First-principles data

Crystal & System & Theory & Remark & Equilibrium defect charge at E$_F$ − E$_V$ = 0, referenced to the 4H-SiC valence band [e] & Thermodynamically stable charge state with the Fermi level at the 4H-SiC CBM [e] \\
\hline
interstitial C near SiO$_2$ on the (0001) and (000-1) faces of 4H-SiC & 6.1 Å into the 4H-SiC from interface 2, the C face, (000-1), of 4H-SiC against SiO2, bonded to 1 C + 2 Si at charge +2, bonded to 4 Si at charge -2 & hybrid DFT (HSE06) & one site in one model; shallow levels aren't counted; a lower state of another sort isn't counted; the defect moves or rebonds away from this site & 2 & -2 \\